According to HSE06, Gd on Ga's site in zinc-blende GaAs (F-43m) (neutral) (remark: from a small supercell, whose images affect the defect strongly) has a distance from Gd to As (the 4 nearest As) of 2.72 Å and a stretching force constant between Gd and As (the 4 nearest As) of 7.7 eV/Å².